DFT results

We ran revPBE0 on Sr2BaS3 (C2/c) (remark: doubtful: it includes the strain energy of another functional's geometry) and found that its energy relative to the Immm order is -0.376 meV/atom.
We ran r2SCAN-L on Sc2HfLa6 (C2/m) (C2/m ordering, 67% unlike pairs) (remark: doubtful: it includes the strain energy of another functional's geometry) and found that its energy relative to the Immm order is 1.263 meV/atom.
We ran GFN1-xTB (tight binding) on Al3P2As (C2/c) and found that its energy relative to the Immm order is 0.756 meV/atom.
When In2NaBr3 (C2/c) (C2 ordering, 56% unlike pairs) is calculated with r2SCAN, the energy relative to the Immm order is 4.188 meV/atom.
We ran WC on CdSr2O3 (C2/m) (remark: doubtful: it includes the strain energy of another functional's geometry) and found that its energy relative to the Immm order is 6.193 meV/atom.
When Fe9Al2Ga (C2/c) is calculated with HSE06 (remark: doubtful: it includes the strain energy of another functional's geometry), the energy relative to the Immm order is -1.201 meV/atom.
We ran optPBE-vdW on Ni2MgO3 (C2/m) (remark: doubtful: it includes the strain energy of another functional's geometry) and found that its energy relative to the Immm order is -58.28 meV/atom.
When SnCd2S3 (C2/m) (ordered C2/m structure) is calculated with LDA (remark: doubtful: it includes the strain energy of another functional's geometry), the energy relative to the Immm order is -10.31 meV/atom.
When SrBa2O3 (C2/m) (ordered C2/m structure) is calculated with SevenNet-0 (machine-learned potential), the energy relative to the Immm order is -1.043 meV/atom.
When CaSrBa2P2O (Cmcm) is calculated with TPSS (remark: doubtful: it includes the strain energy of another functional's geometry), the energy relative to the Immm order is -8.149 meV/atom.
When CdMg2CaTe3Se (Cmcm) is calculated with PBEsol, the energy relative to the Immm order is 0.304 meV/atom.
We ran HSE06 on Sr2BaO3 (Immm) (ordered Imm2 structure) and found that its energy relative to the Immm order is 0.000 meV/atom.
When Y2S2Se (C2/m) is calculated with SCAN (remark: doubtful: it includes the strain energy of another functional's geometry), the energy relative to the Immm order is 23.51 meV/atom.
We ran SCAN+rVV10 on Sc3Sb2Te (C2/c) (remark: doubtful: it includes the strain energy of another functional's geometry) and found that its energy relative to the Immm order is 0.013 meV/atom.
When Sn2MgSe3 (C2/m) (ordered C2/m structure) is calculated with PBEsol, the energy relative to the Immm order is -0.671 meV/atom.
We ran PBEsol on W3VO8 (Imm2) (remark: doubtful: the cells may differ in a second way, such as a distortion that only some of them made, so their differences needn't come from the stated change) and found that its energy relative to the Immm order is -11.38 meV/atom.
When Hf2SnGeO8 (Imm2) is calculated with PBEsol, the energy relative to the Immm order is 27.90 meV/atom.
We ran HSE06 on Sn2GeSe3 (C2/m) (ordered C2/m structure) (remark: doubtful: it includes the strain energy of another functional's geometry) and found that its energy relative to the Immm order is -0.020 meV/atom.
We ran LDA on MgCaSr2Cl8 (Pmmm) (remark: doubtful: it includes the strain energy of another functional's geometry) and found that its energy relative to the Immm order is 8.858 meV/atom.